First-principles data

With PBEsol, we obtain for NpPd5Al2 (I4/mmm) (remark: not the ground state) a unit-cell edge length a of 4.111 Å and a length of lattice vector c of 14.80 Å. With HSE06, we obtain for cesium hexafluorotitanate (Fm-3m, cubic) a heat of formation of -3.43 eV per atom.